Simulation summary

When Ca substituting for Te in Te (P3121) (3.7% Ca) is calculated with vdW-DF3-opt1 (remark: doubtful: the k-mesh, or the interpolation on it, may be too coarse), the calculated gap between the highest occupied and lowest unoccupied levels is 0.000 eV.
We ran DFT-r2SCAN on a two-dimensional (2D) nanosheet of ZnIn2S4 and found that its calculated gap between the highest occupied and lowest unoccupied levels is 0.000 eV.
We ran DFT-HSE06 on In(P) (q = 0) (site 2 of 3) in ordered InP0.5Sb0.5 (P3m1, no. 156) (36-atom cell) (remark: doubtful: the moment doesn't fit the electron count, so bands are partly filled on this k-mesh) and found that its calculated gap between the highest occupied and lowest unoccupied levels is 0.000 eV, its total spin moment ms of the cell is 1 Bohr magnetons and its largest single-site spin moment (m_max) is 0.133 Bohr magnetons.
When Bi substituting for Te (site 2 of 2) in Ag2ZnSnSTe3 (Cm) (1 in 12) is calculated with DFT-HSE06, the calculated gap between the highest occupied and lowest unoccupied levels is 0.000 eV.
When In substituting for Mn in BaSrMnO4 (I4mm) (1 in 4) is calculated with DFT-HSE06 (remark: doubtful: the run may have ended in a false, metastable or unconverged electronic or spin state), the calculated gap between the highest occupied and lowest unoccupied levels is 0.000 eV.
When Sb(Sn) (site 4 of 5) in ordered SnS0.8Se1.2 (P3m1, no. 156) (1 in 15) is calculated with HSE06+D3(BJ), the calculated gap between the highest occupied and lowest unoccupied levels is 0.000 eV.
When Ni(Cr) in Mg2InCr3S8 (R-3m, no. 166) (1 in 6) is calculated with DFT-r2SCAN (remark: not the ground state), the calculated gap between the highest occupied and lowest unoccupied levels is 0.133 eV.
We ran HISS on N substituting for O (site 1 of 2) in NaLa2TaO6 (R3) (1 in 24) and found that its calculated gap between the highest occupied and lowest unoccupied levels is 3.404 eV, its total spin moment ms of the cell is 1 Bohr magnetons and its largest single-site spin moment (m_max) is 0.727 Bohr magnetons.
When Lu(Cd) in chalcopyrite CdGeAs2 (I-42d, no. 122) (1 in 8) is calculated with MS0, the calculated gap between the highest occupied and lowest unoccupied levels is 0.000 eV.
When P(Ge) in ordered Sn0.4Ge0.2Si0.4 (C2/m, no. 12) (1 in 6) is calculated with optB86b-vdW, the calculated gap between the highest occupied and lowest unoccupied levels is 0.000 eV.
We ran DFT (LDA) on V(W) (q = 0) in WSSe (Pnma, no. 62) (24-atom cell) and found that its calculated gap between the highest occupied and lowest unoccupied levels is 0.000 eV.
When Sn(Si) in beta-WSi2 (16.7% Sn) is calculated with mBEEF, the calculated gap between the highest occupied and lowest unoccupied levels is 0.000 eV.
We ran DFT-PBEsol on CaSn3S4 (Cmmm, no. 65) and found that its calculated gap between the highest occupied and lowest unoccupied levels is 0.000 eV.
We ran EV93 on Pt(Zn) in ZnGeO3 (Pnma, no. 62) (1 in 8) and found that its calculated gap between the highest occupied and lowest unoccupied levels is 0.492 eV.
We ran MGGAC on Pb(Te) (q = 0) in ordered PbSe0.5Te0.5 (Pmmn, no. 59) (32-atom cell) (remark: doubtful: the moment doesn't fit the electron count, so bands are partly filled on this k-mesh) and found that its calculated gap between the highest occupied and lowest unoccupied levels is 0.000 eV.
When a neutral W-on-Mn antisite in VWMoMn (F-43m) (32-atom cell) is calculated with SOGGA (remark: doubtful: the moment doesn't fit the electron count, so bands are partly filled on this k-mesh), the calculated gap between the highest occupied and lowest unoccupied levels is 0.000 eV.
We ran rVV10 on Po(Br) (q = 0) in ScPoBr (Pmmn, no. 59) (24-atom cell) and found that its calculated gap between the highest occupied and lowest unoccupied levels is 0.000 eV.
We ran DFT-PBEsol on Al(Si) in Ta2RuSi2 (C2/m, no. 12) (1 in 12) and found that its calculated gap between the highest occupied and lowest unoccupied levels is 0.000 eV.
When Al(Ga) (site 2 of 3) in In3Ga3PAs5 (Cm, no. 8) (1 in 9) is calculated with DFT (LDA), the calculated gap between the highest occupied and lowest unoccupied levels is 0.021 eV.
When In3AlAsSb3 (Pmm2, no. 25) is calculated with AM05, the calculated gap between the highest occupied and lowest unoccupied levels is 0.000 eV.
We ran r2SCANh on C(O) in cubic NiO (1 in 16) (remark: not the ground state; doubtful: the cell's symmetry or starting geometry may have kept it from a lower structure) and found that its calculated gap between the highest occupied and lowest unoccupied levels is 0.000 eV.
We ran r2SCANh on a neutral S vacancy (site 8 of 8) in Hf2ZrTiS8 (P3m1) (36-atom cell) and found that its calculated gap between the highest occupied and lowest unoccupied levels is 0.000 eV.
When Pt substituting for Ga in SC16 GaAs (Pa-3) (1 in 32) is calculated with DFT-HSE06 (remark: doubtful: a missing or small moment may come from starting with too little spin, or none), the calculated gap between the highest occupied and lowest unoccupied levels is 0.000 eV.
When a vanadium dopant on a Sc site in wolframite-type ScTaO4 (1 in 4) is calculated with vdW-DF-C09, the calculated gap between the highest occupied and lowest unoccupied levels is 0.113 eV.
We ran DFT (LDA) on Sn2PtS3Se3 (P3m1, no. 156) and found that its calculated gap between the highest occupied and lowest unoccupied levels is 0.126 eV.
When Sb(i) (q = 0) in Ga3AlAs2Sb2 (Pm, no. 6) (32-atom cell) is calculated with r2SCAN+D3(BJ)-ATM, the calculated gap between the highest occupied and lowest unoccupied levels is 0.000 eV.
When F(i) (q = 0) in LuF3 (Pm-3m, no. 221) (32-atom cell) is calculated with r2SCAN0, the calculated gap between the highest occupied and lowest unoccupied levels is 5.067 eV, the total spin moment ms of the cell is 1 Bohr magnetons and the largest single-site spin moment (m_max) is 0.503 Bohr magnetons.
When a neutral O vacancy (next to 1 U) in a sheet of UB2O6 (27-atom cell) is calculated with DFT-HSE06, the calculated gap between the highest occupied and lowest unoccupied levels is 1.084 eV and the largest single-site spin moment (m_max) is 1.287 Bohr magnetons.
When Cl(S) (site 1 of 2) in Pt2S2SeTe (P21/m, no. 11) (1 in 8) is calculated with vdW-DF2, the calculated gap between the highest occupied and lowest unoccupied levels is 0.000 eV.
We ran HISS on Mg(La) (q = 0) in MgLa2VO6 (R-3, no. 148) (30-atom cell) and found that its calculated gap between the highest occupied and lowest unoccupied levels is 3.073 eV, its total spin moment ms of the cell is 2 Bohr magnetons and its largest single-site spin moment (m_max) is 0.845 Bohr magnetons.
When Bi(Ge) (next to 6 Se) in SnGeSSe3 (P3m1, no. 156) (1 in 6) is calculated with HSE06+D3(BJ), the calculated gap between the highest occupied and lowest unoccupied levels is 0.000 eV.
We ran DFT-HSE06 on a neutral O vacancy (4-fold site) in BaFeS2O8 (P-3) (36-atom cell) and found that its calculated gap between the highest occupied and lowest unoccupied levels is 4.087 eV, its total spin moment ms of the cell is 12 Bohr magnetons and its largest single-site spin moment (m_max) is 3.591 Bohr magnetons.